DFT results

the reaction SiCl4* → SiCl3* + Cl* on Co/Si-terminated CoSi(100) precovered with 3.4 CO per nm², 1.17 nm² cell | RPBE//rev-vdW-DF2 (remark: DFT didn't follow the whole path) | energy of the transition state less that on the clean surface, both relative to the gas: -0.14 eV
Sr adatom on free-standing 1L 1H-MoS₂ with one top-face S atom exchanged for O, adsorption from the upper side, relaxed | r2SCAN+rVV10 (remark: the spin state depends on the k-mesh) | Hirshfeld moment of Sr: 0.00 μB | net spin moment: 2 μB
amorphous In-Ga-Zn oxide (In:Ga:Zn = 1:4:1), O atom (bonded to 1 In, 2 Ga and 1 Zn; 3.38 Å from the defect) at interstitial H (charge -1; as a hydroxyl; nearest metals Ga at 2.4 Å, In at 2.4 Å, Ga at 2.5 Å, Zn at 2.6 Å and Ga at 2.7 Å) | HSE06 on r2SCAN geometries (remark: such values missed their lab check; a learned potential made the glass; metals trap two of the electrons, and in HSE06 such forms are almost never as stable as charge +1) | quadrupole coupling C_Q of ¹⁷O: -2.50 MHz
fluorinated β-Ga₂O₃(010), θ(F) = 11.6 nm⁻², ligand transfer F* + Al(CH3)3 → CH3* + AlF(CH3)2, which hands CH3 to a top Ga atom (originally bonded to 3 F and 2 O), 1.37 nm² surface cell | ωB97M-V//r2SCAN+rVV10 (remark: r2SCAN+rVV10 missed its lab check on barriers; a bond has opened before the start, over an unknown barrier; a more strongly bound state lies off this path; the saddle may be that of another motion; the surface is metastable, as it has a lower form) | overall barrier (largest rise from any state to a later one, desorption included): 1.73 eV
α-quartz SiO2(0001) with 9.7 geminal silanols per nm², after 9.7 exchanges per nm² of OH for F, one impact of a neutral 50 eV Ar atom, incident along the normal, aimed at a point 0.1 Å from the highest Si atom, on a line that passes 0.91 Å from F 1.3 Å above the top and 0.10 Å from Si at the top, slab at 0 K, depths below the host's highest atom, negative above it | r2SCAN molecular dynamics (remark: one trajectory, not a mean) | gain in potential energy (at 307.5 fs): 18.21 eV | gain in potential energy (at 347.8 fs): 17.19 eV
amorphous In-Ga-Zn oxide (In:Ga:Zn = 10:1:1), O atom (bonded to 3 In; 2.76 Å from the defect) at interstitial H (charge +1; as a hydroxyl; nearest metals In at 2.7 Å, In at 2.7 Å, In at 2.7 Å, In at 3.2 Å and In at 3.2 Å) | r2SCAN meta-GGA (remark: not checked against measurements; a learned potential made the glass; the structure isn't a minimum in HSE06; without the cell's charged background, about 0.2 eV higher per unit of positive charge; with the core hole its sign may differ) | initial-state O 1s binding-energy shift (relative to its element's mean in the defect-free film): -0.68 eV | initial-state O 1s binding-energy shift (relative to the same atom without the defect): 0.12 eV
perfect crystal of hcp Ru, (101̄1) planes pulled apart along their normal at 0 K, in-plane lattice constrained, no shear, smallest repeat cell with slip ruled out, positive for tension | GGA-PBEsol | normal stress (at 18% strain): 49.9 GPa | normal stress (at 19.5% strain): 49.9 GPa | normal stress (at 20.25% strain): 49.8 GPa | normal stress (at 21% strain): 49.6 GPa | normal stress (at 24% strain): 47.9 GPa | normal stress (at 27% strain): 45.6 GPa
Mn at the coincidence boundary between Ir (111) and Ti (0001), Γ = 1/1.02 atoms/nm², 16:13 interface supercell, twisted by 13.9°, Ti lattice strained 2.7% and 2.7% | GGA-PBEsol (remark: the same calculation in r2SCAN missed its lab check; an idealized interface, with no sites tried inside the Ti; the interface's composition is only metastable; a lower structure may exist; the conductor would break within itself first) | Rice-Wang change in the work of separation per solute atom (negative if embrittling) (solute on the Ti fracture surface): 1.53 eV
ZrO₂-on-SiO₂ dielectric stack on the (001) surface of silicon, interstitial O (charge -2; 3.2 Å into the amorphous ZrO2 from the SiO2/ZrO2 interface nearest the channel's lower face; nearest its centre are O at 0.0 Å, Zr at 2.0 Å and Zr at 2.2 Å) in a stack | PBEsol on HSE06 geometries (remark: atoms' shifts narrowly missed their lab check; one small model of the interface; includes a wider rearrangement of the stack) | initial-state O 1s binding-energy shift caused by the defect (one atom 3.3 Å from the defect's centre, the lower in value of 2 sorts there): -0.10 eV | initial-state O 1s binding-energy shift caused by the defect (one atom 3.3 Å from the defect's centre, the higher in value of 2 sorts there): 0.00 eV | initial-state Zr 3d binding-energy shift caused by the defect (one atom 3.4 Å from the defect's centre): -0.06 eV | initial-state O 1s binding-energy shift caused by the defect (one atom 3.4 Å from the defect's centre): -0.08 eV
InGaZnO₄ (amorphous), O atom (neighbours Ga at 1.79 Å (which has 4 O), Ga at 1.85 Å (3 O), Zn at 1.95 Å (4 O); 3.06 Å from the defect) at an O vacancy holding one H (charge 0; as H on metal; the missing O was bonded to 1 Ga and 2 Zn; nearest metals Zn at 1.8 Å, Ga at 1.9 Å, Zn at 2.0 Å, Zn at 2.7 Å and Zn at 3.3 Å) | r2SCAN meta-GGA (remark: not checked against measurements; a learned potential made the glass; it may ionize in a larger cell; this form is never the stable one in HSE06) | isotropic ¹⁷O hyperfine coupling: -81.3 MHz | principal ¹⁷O hyperfine value (smallest in size): -73.7 MHz | principal ¹⁷O hyperfine value (middle in size): -74.2 MHz | principal ¹⁷O hyperfine value (largest in size): -96.1 MHz
CH3CH(CH3)NC(CH3)NC(CH3)CH3 adsorbed on Al/Cu-terminated θ-CuAl2(101) | r2SCAN+rVV10//rev-vdW-DF2 (remark: the same calculation in rev-vdW-DF2 missed its lab check on binding energies) | harmonic free energy of adsorption at 10 Pa (200 °C): -0.96 eV | harmonic free energy of adsorption at 10 Pa (300 °C): -0.63 eV | harmonic free energy of adsorption at 10 Pa (400 °C): -0.30 eV
reaction SiH3CH3* → CH3* + SiH3* on Si-terminated Mo3Si(110) precovered with 7.4 CH3 per nm², surface cell area 1.35 nm² | harmonic transition-state theory on optB88-vdW//rev-vdW-DF2 (remark: the same calculation in rev-vdW-DF2 missed its lab check on clean surfaces' barriers; the layer rearranges into a higher form than its reference, and a lower one may exist; the layer has a lower arrangement that the search missed) | log10 of the forward rate constant in s⁻¹ (200 °C): 3.1 | log10 of the forward rate constant in s⁻¹ (300 °C): 4.8 | log10 of the forward rate constant in s⁻¹ (400 °C): 6.0
fluorinated bixbyite Y2O3(111), with 3.1 F per nm², reaction Y* + 3 F* + Si(CH3)3(OCH3)(g) → Y vacancy + YF2(OCH3)(g) + SiF(CH3)3(g) at a top Y atom (originally bonded to 3 O and 3 F), 1.94 nm² cell | HSE06-D3(BJ)//r2SCAN+rVV10 (remark: r2SCAN+rVV10 missed its lab check on which materials etch) | overall reaction energy per atom removed: 8.56 eV
the first transition state in the aqueous cleavage of the Zr-O bond of Zr(OH)3-OZr(OH)3 (a cluster model of ZrO2) by F⁻, 2 further explicit waters, etchant at 1 mol/L, a path on which the metal first binds the new group; at this point: Zr-F forms | B3LYP-D4/C-PCM | Zr-O distance (bond to the leaving group): 1.932 Å | magnitude of the imaginary frequency: 87 cm-1 | Zr-F distance (forming bond): 3.144 Å | angle between the forming bond and the bond to the leaving group: 78 degrees
amorphous In-Ga oxide (In:Ga = 2:1), O atom (bonded to 2 In and 2 Ga; 2.51 Å from the defect) at an O vacancy holding one H (charge +1; as H on metal; the missing O was bonded to 2 In and 2 Ga; nearest metals In at 1.9 Å, Ga at 2.0 Å, In at 2.1 Å, Ga at 2.9 Å and Ga at 3.6 Å) | r2SCAN meta-GGA (remark: not checked against measurements; a learned potential made the glass; includes a lasting rearrangement of the glass; without the cell's charged background, about 0.2 eV higher per unit of positive charge; with the core hole its sign may differ) | initial-state O 1s binding-energy shift (relative to its element's mean in the defect-free film): 0.70 eV | initial-state O 1s binding-energy shift (relative to the same atom without the defect): 0.31 eV
dissociation of adsorbed CH₃OH into CH₂OH* and H* on Ir(111) bearing 1.9 hexafluoroacetylacetonate per nm², 1.61 nm² cell, hfac: hexafluoroacetylacetonate | optB88-vdW//rev-vdW-DF2 (remark: the same calculation in rev-vdW-DF2 missed its lab check on clean surfaces' barriers; the clean surface's cell may differ in width) | energy of the transition state less that on the clean surface, both relative to the gas: -0.05 eV
orthorhombic zirconium silicide ZrSi₂ (space group No. 63), C49-type, c < a < b, uniaxial tensile stress along [100], other stress components zero | r2SCAN meta-GGA (remark: past the first instability in r2SCAN) | transverse strain (perpendicular to the load and to [010], at 25% tensile strain): -4.8 %
ordered Hf₀.₅Zr₀.₅O₂ (space group No. 7), nearest-neighbor Y_Zr–Ti_Hf pair, polar orthorhombic phase, Hf and Zr in alternate (001) planes, charge 0, spin 1/2, about C1 symmetry, nucleus: O with 2 Hf at 2.07 to 2.12 Å, 1 Zr at 2.21 Å and 1 Y at 3.02 Å, 2.78 Å from the atom with the most spin | HSE06 hybrid DFT (remark: a lower, rearranged state exists) | principal ¹⁷O hyperfine value (smallest in size): -0.13 MHz | principal ¹⁷O hyperfine value (middle in size): -0.29 MHz | principal ¹⁷O hyperfine value (largest in size): -13.8 MHz | core-polarization part of the isotropic ¹⁷O hyperfine coupling: 3.73 MHz
Sn-O bond breaking in Sn(OH)₃-OIn(OH)₂(H₂O) by aqueous H₃PO₄, as a cluster model of an oxide of In, Ga, Zn or Sn (IGZO, ITO and the like), with 3 extra explicit water molecules and 1 M etchant, route where the new group first attaches to the metal | PBE0-D3(BJ)/SMD//B3LYP-D4 (remark: this method missed its lab check; includes the metal's uptake of water; the metal may hold too few waters; forms with a further bridge, which can be much lower, were left out) | Gibbs energy of the first transition state relative to the separated reactants (Sn-O forms, 25 °C): -73.2 kJ/mol | Gibbs energy of the second intermediate relative to the separated reactants (with the bond whole and a new group other than water on the metal, 25 °C): -91.1 kJ/mol | Gibbs energy of the third transition state relative to the separated reactants (Sn-O breaks, 25 °C): -77.1 kJ/mol
CH₂CHCCH₂* on O-precovered Rh(211), 5.6 O nm⁻², surface cell area 1.07 nm² | rev-vdW-DF2 (remark: the layer rearranges into a higher form than its reference, and a lower one may exist; the search may have missed a lower arrangement of the layer) | shortest bond from adsorbate C to surface Rh: 2.07 Å | C-H bond length within the adsorbate: 1.10 Å | longest C-C bond length within the adsorbate: 1.47 Å
CuAu-I ordered In₀.₅Ga₀.₅As (space group No. 115), nearest-neighbor V_As–Be_Ga pair, In and Ga in alternate (001) planes (the real alloy is mostly random), charge +2, atom: In with 3 As at 2.57 to 2.58 Å, 3.1 Å from the defect | r2SCAN ΔSCF (remark: such values missed their lab check, which had only other elements; one k-point can split like atoms by about 0.3 eV) | initial-state part of the In 3d shift (relative to the perfect crystal): 0.99 eV
monoclinic ZrO2 (space group P21/c), Ga on Zr's site next to La on Zr's site, charge -1, spin 1/2, about C1 symmetry | r2SCAN on HSE06 geometries (remark: this charge is never the stable one) | net spin on all the Ga atoms: 0.00 electrons | net spin on all the La atoms: 0.01 electrons | net spin on all the O atoms: 1.01 electrons | net spin on all the Zr atoms: -0.03 electrons
TiN(100) (clean surface), C atom (bonded to 2 H and O, and to Ti of the surface) of intact adsorbed HCHO, 0.86 nm⁻² coverage | r2SCAN on r2SCAN+rVV10 geometries | Bader charge of C (ground state): 0.18 e | Bader charge of C (with the core hole, counting its charge): -0.61 e | adsorbate's gain of Bader electrons with the core hole (which overstates the charge transfer): 0.60
Si(100)-(2×1):H with one H bonded to each Si of every dimer, band of the Si-H stretch of SiH bonded to three Si (the higher in wavenumber of 2 such; one mode per cell) at the reacting site after the step Si-H* + Hf(NEt2)4 → Si-Hf(NEt2)3* + HNEt2, cell area 1.2 nm² | r2SCAN+rVV10 (remark: the product may have lower forms) | harmonic wavenumber: 2188 cm-1 | anharmonic wavenumber (Morse estimate): 2111 cm-1 | harmonic wavenumber with D in place of H: 1572 cm-1